tetragonal Ga2RaPo4 [I422] was studied in HSE06, where its calculated minimum vertical gap between the valence and conduction bands equals 1.14 eV and its calculated band gap including spin-orbit coupling equals 0.00 eV.
Within HSE06, triclinic MnBO3 [P-1] is found to have a calculated minimum vertical gap between the valence and conduction bands of 1.30 eV.